Simulation summary

formula & space group & system & method & result \\
\hline
Pb5SnSe6 & C2/m, no. 12 & 119Sn Mössbauer spectrum & r2SCAN+rVV10 & isomer shift against CaSnO3 or SnO2 (Sn) 3.78 mm/s; quadrupole splitting (Sn) -0.01 mm/s; field gradient Vzz (Sn) 0.163 ×10²¹ V/m²; field gradient's asymmetry (Sn) 0.11 \\
O3-NaFeO2 & - & - & r2SCAN+U & hole mass (in the ab plane) 2.1 m_e \\
AgSc(SeO4)2 & R-3, no. 148 & - & DFT-r2SCAN & electron mass (in the ab plane) 0.49 m_e; electron mass (along c) 0.58 m_e \\
MgV2(PO4)2(OH)2 & P-1, no. 2 & - & r2SCAN+U & net moment 0.00 μB/atom \\
Na2Ba2B10O17(OH)2 & C2, no. 5 & - & DFT-r2SCAN & distance to the next valence band 0.30 eV \\
Ag5Au & Amm2, no. 38 & - & DFT-r2SCAN & volume 17.4 Å³/atom \\
Na3Ca3AlSb4 & P63mc, no. 186 & - & DFT-HSE06 & calculated least direct gap 1.00 eV; calculated band gap with spin-orbit coupling 0.88 eV; calculated least direct gap with spin-orbit coupling 0.88 eV \\
BaAu2Zn5 & Immm & - & DFT-r2SCAN & mean Bader basin volume (Ba) 25.8 Å³; mean Bader basin volume (Au) 25.8 Å³; mean Bader basin volume (Zn) 16.6 Å³ \\